Simulation summary

Formula & System & Functional & Remark & Result \\
\hline
clean β-Ga2O3(010) surface & surface Ga atom (bonded to 3 O, and to Cl of the adsorbate; level with the adsorbate-free surface's top heavy atom; one of 3 alike) beside reacted SiH2Cl2 (split into SiH2 (on O) and 2 × Cl (on Ga)), coverage 0.73 per nm² & r2SCAN ΔSCF on r2SCAN+rVV10 geometries & its lab check passed, but had no case like this; the surface is metastable, as it has a lower form; other products may be lower & core-level Ga 2p3/2 binding-energy shift (relative to the substrate's own line) 0.68 eV; initial-state part of the Ga 2p3/2 shift (relative to the substrate's own line) 0.67 eV; final-state (screening) part of the Ga 2p3/2 shift (relative to the substrate's own line) 0.01 eV \\
clean (110) surface of GaAs & surface Ga atom (bonded to 3 As, and to Cl of the adsorbate; 0.3 Å below the adsorbate-free surface's top heavy atom) beside reacted Si2Cl6 (split into Cl5Si2 (on As) and Cl (on Ga)), coverage 0.74 per nm² & PBEsol ΔSCF on r2SCAN+rVV10 geometries & its lab check passed, but had no case like this; other products may be lower & core-level Ga 2p3/2 binding-energy shift (relative to the substrate's own line) 0.14 eV \\
bare GaN(10-10) & surface Ga atom (bonded to 3 N, and to N of the adsorbate; 0.1 Å below the adsorbate-free surface's top heavy atom; one of 2 alike) beside intact adsorbed N2H4, coverage 1.01 per nm² & HSE06 ΔSCF on r2SCAN+rVV10 geometries & its lab check passed, but had no case like this & core-level Ga 2p3/2 binding-energy shift (relative to the substrate's own line) 0.46 eV \\